Task: estimate the result of a collision-limit estimate on CCSD(T)//PBE0-D3(BJ) for the gas-phase reaction Ga(OAc) → Ga + OAc (remark: not checked against measurements; the program warned about an electronic state).
Answer: log10(k∞,max/s⁻¹) at 200 °C -34.2, log10(k∞,max/s⁻¹) at 300 °C -25.4 and log10(k∞,max/s⁻¹) at 400 °C -19.1

Q: What does a collision-limit estimate on PBE0-D3(BJ) give for the gas-phase reaction Hf(OMe)3(OiPr) → Hf(OMe)3 + OiPr (remark: not checked against measurements)?
A: The log10(k∞,max/s⁻¹) at 200 °C is -32.4, the log10(k∞,max/s⁻¹) at 300 °C is -23.2 and the log10(k∞,max/s⁻¹) at 400 °C is -16.7.

Q: What does a collision-limit estimate on CCSD(T)//PBE0-D3(BJ) give for the gas-phase reaction ScCl3(py) → ScCl3 + pyridine (py: pyridine) (remark: not checked against measurements)?
A: The log10(k∞,max/s⁻¹) at 200 °C is -1.8, the log10(k∞,max/s⁻¹) at 300 °C is 1.7 and the log10(k∞,max/s⁻¹) at 400 °C is 4.1.

Task: estimate the result of a collision-limit estimate on PBE0-D3(BJ) for the gas-phase reaction AlF3(py) → AlF3 + pyridine (py: pyridine) (remark: not checked against measurements).
Answer: log10(k∞,max/s⁻¹) at 200 °C -1.8 and log10(k∞,max/s⁻¹) at 300 °C 1.7

Q: What does a collision-limit estimate on r2SCAN-D4//PBE0-D3(BJ) give for the gas-phase reaction Cr(CO)5(PH3) → Cr(CO)4(PH3) + CO (remark: not checked against measurements)?
A: The log10(k∞,max/s⁻¹) at 200 °C is -2.6, the log10(k∞,max/s⁻¹) at 300 °C is 1.1 and the log10(k∞,max/s⁻¹) at 400 °C is 3.7.

Q: What does a collision-limit estimate on CCSD(T)//PBE0-D3(BJ) give for the gas-phase reaction GaH2Me → GaHMe + H (remark: not checked against measurements)?
A: The log10(k∞,max/s⁻¹) at 200 °C is -20.9, the log10(k∞,max/s⁻¹) at 300 °C is -14.3 and the log10(k∞,max/s⁻¹) at 400 °C is -9.7.

Task: estimate the result of a collision-limit estimate on PBE0-D3(BJ) for the gas-phase reaction Ge(C5Me5)2 → Ge(C5Me5) + C5Me5 (remark: not checked against measurements).
Answer: log10(k∞,max/s⁻¹) at 200 °C -6.7, log10(k∞,max/s⁻¹) at 300 °C -2.0 and log10(k∞,max/s⁻¹) at 400 °C 1.3